Computed values

hybrid DFT (HSE06) gives Mn substituting for Ti in TiRhAs (Pnma) (1 in 8) a D(E) averaged from about 0.4 eV below to about 0.4 eV above E_F of 0.300 states/eV per atom, a DOS spin polarization near E_F of 14.72 %, a net spin magnetization integrated over the cell of 3.206 μ_B and a maximum atom-resolved spin moment of 4.284 μ_B.

SCAN+rVV10 predicts that a neutral La vacancy (site 2 of 3) in La5Si2Te (Fmmm) (32-atom cell) has a D(E) averaged from about 0.4 eV below to about 0.4 eV above E_F of 0.947 states/eV per atom.

vdW-DF3-opt1 predicts that monoclinic Cd₂Mg₃ZnS₆ (#6) (remark: doubtful: it includes the strain energy of another functional's geometry) has an alloy formation enthalpy from the R3m parent compounds CdZn₂S₃ and CdMg₂S₃ of 4.549 meV atom⁻¹.

GW (G0W0 from r2SCAN) gives strontium incorporated on the barium sublattice (Sr(Ba)) (site 2 of 2) in monoclinic Ba₂SiTe₄ (#11) (1-in-8 replacement) a calculated maximum gap around the Fermi energy of 2.140 eV and a calculated occupied-unoccupied gap of 2.140 eV.

DFT (r2SCAN) predicts that the hexagonal LaPdCd(101̄0) surface (#189) (19.8 Å thick film) has a work function Φ of 2.92 eV.

TM predicts that tungsten incorporated on the yttrium sublattice (W(Y)) in AlB2-type YB₂ (#191) (1-in-18 replacement) (remark: doubtful: it includes the strain energy of another functional's geometry) has an energy of substitution of 0.35 eV.

DFT (PBEsol) predicts that the (11-20) surface of FrLuSe2 (R-3m) (10.3 Å film) has an EA of 2.33 eV.

rev-vdW-DF2 gives an isolated sheet of monoclinic ordered W₀.₅Mo₀.₅S₂ (#7) (1L nanosheet) an E_vac − E_VBM of 6.03 eV.

MACE-MPA-0 (machine-learned potential) predicts that tetragonal VCr₈ (#139) has an elastic modulus C44 of 92.87 GPa, a Hill-averaged Poisson ratio of 0.273, a polycrystalline longitudinal sound velocity of 7.370 km/s, a shear sound speed (polycrystalline) of 4.120 km/s and an elastic-constant Debye temperature T_D of 597.0 K.

PET-OMAD-S (machine-learned potential) predicts that a neutral Zr vacancy (site 1 of 2) in Hf4Zr3C7 (R-3m) (42-atom cell, from the pure elements) has a defect formation energy of 9.39 eV.

DFT (PBEsol) predicts that the (11-20) surface of BaMgAuAg (R3m) (7.1 Å film) has a surface energy of 0.71 J m⁻².

DFT (r2SCAN) predicts that RhCo2Al4 (R-3m) has a D(E) averaged from about 0.4 eV below to about 0.4 eV above E_F of 0.566 states/eV per atom.

DFT (r2SCAN) gives the monoclinic Na₂Tl₃Br₅(100) surface (#12) (12.7 Å thick film) a calculated smallest direct gap of 3.344 eV.

hybrid DFT (HSE06) gives the monoclinic Na₂CN₂(100) surface (#12) (14.2 Å thick film) a calculated bandgap energy of 3.39 eV.

BEEF-vdW gives silicon incorporated on the arsenic sublattice (Si(As)) (site 1 of 2) in monoclinic ordered GaP₀.₂₅As₀.₅Sb₀.₂₅ (#6) (1-in-8 replacement) (remark: doubtful) an energy of substitution of 1.10 eV.

hybrid DFT (HSE06) predicts that monoclinic Zr₂NiSi₂ (#12) has a D(E) averaged from about 0.2 eV below to about 0.2 eV above E_F of 0.437 states/eV per atom.

DFT (r2SCAN) gives tetragonal CaZn₄Si₃ (#123) a cell parameter a of 4.239 Å and a cell length c of 7.757 Å.

GAM gives the monoclinic TlCuBiCl₆(100) surface (#5) (13.8 Å thick film) an EA of 6.35 eV.

DFT (r2SCAN) gives Nb8Ni3Pt (C2/m) a D(E) averaged from about 0.4 eV below to about 0.4 eV above E_F of 0.808 states/eV per atom and an alloy formation enthalpy from the Fmmm parent compounds Nb₂Pt and Nb₂Ni of -0.365 meV atom⁻¹.

hybrid DFT (HSE06) predicts that rhombohedral HfZr₂MoC₄ (#160) has a calculated bandgap energy of 0.00 eV.

DFT (r2SCAN) predicts that hexagonal Nb₂CSi (#194) has a D(E) averaged from about 0.4 eV below to about 0.4 eV above E_F of 0.350 states/eV per atom.

r2SCAN+rVV10 predicts that monoclinic Hf₂Zr₄Pt₃AuNi₂Al₆ (#8) (remark: doubtful: the cell and its end members may not have kept one structure) has an alloy formation enthalpy from the Amm2 parent compounds HfZr₂Pt₂NiAl₃ and HfZr₂Au₂NiAl₃ of 4.536 meV atom⁻¹.

DFT (PBEsol) predicts that cadmium incorporated on the niobium sublattice (Cd(Nb)) in A15 Nb₃Si (#223) (1-in-24 replacement) has an energy of substitution of 1.04 eV.

DFT (PBEsol) gives neutral antisite tin on the sulfur sublattice (Sn(S)) in rhombohedral CuSn₂SeS₃ (#166) (supercell of 28 atoms) a D(E) averaged from about 0.4 eV below to about 0.4 eV above E_F of 0.290 states/eV per atom.